Simulation summary

According to r2SCAN+rVV10, Pb2Nb2O7 (Cmc21) has a formation energy of -2.42 eV/atom.
According to PET-MAD-S 1.6 (machine-learned potential), MgGaAlSe2Te2 (C2) has a formation energy of -0.85 eV/atom.
According to AM05, MgAs2 (P21/m) has a formation energy of -0.17 eV/atom.
According to WC, Ag2Al2S3Te (C2) has a formation energy of -0.63 eV/atom.
According to LDA, Ti6AlSiC4 (P-6m2) has a formation energy of -0.90 eV/atom.
According to r²SCAN, MgCu2ZrTe4 (I-42m) has a formation energy of -0.55 eV/atom.
According to GGA-PBEsol, In2GaAl2Sb5 (I-4m2) has a formation energy of -0.09 eV/atom.
According to optB86b-vdW, Cr3SnGe2 (P6/mmm) has a formation energy of 0.08 eV/atom.